DFT results

| crystal | space group | method | theoretical E_gap [eV] |
|---|---|---|---|
| Sr2InAg4Ga3 | P-4m2 | SCAN | 0.00 |